First-principles data

formula & symmetry & theory & remark & B/G ratio & longitudinal wave speed cL [km s⁻¹] & transverse elastic wave velocity vt [km s⁻¹] & Debye sound velocity vD [km s⁻¹] & Debye temp. [K] & κ_min [W m-1 K-1] \\
\hline
intermetallic Ba2Mg5Zn4 & C2/m & r²SCAN & metallic, and in good metals electrons carry most of the heat & 2.56 & 3.57 & 1.81 & 2.03 & 201 & 0.44 \\
inverse Heusler Mn2CoSi & F-43m & r²SCAN & metallic, and in good metals electrons carry most of the heat & 1.43 & 6.66 & 4.00 & 4.43 & 589 & 1.6 \\
yttrium manganese gallium carbide (YMn2GaC) & Cmcm & r²SCAN & metallic, and in good metals electrons carry most of the heat & 1.46 & 5.41 & 3.24 & 3.59 & 431 & 1.1 \\
intermetallic TiMnPt2 & P4/mmm & r²SCAN & metallic, and in good metals electrons carry most of the heat & 2.20 & 4.75 & 2.53 & 2.82 & 342 & 0.90 \\
TiVGeC & P-6m2 & r²SCAN & metallic, and in good metals electrons carry most of the heat & 1.62 & 7.25 & 4.22 & 4.68 & 601 & 1.6 \\
Na2Pr4O2Cl9 & P21/m & r²SCAN & - & 2.13 & 3.87 & 2.08 & 2.32 & 236 & 0.52 \\
tantalum iron germanide (Ta2Fe3Ge) & P63/mmc & r²SCAN & metallic, and in good metals electrons carry most of the heat & 1.83 & 5.21 & 2.93 & 3.26 & 406 & 1.1 \\
full-Heusler Ru2TaGa & - & r²SCAN & - & 1.93 & 5.87 & 3.25 & 3.62 & 442 & 1.2 \\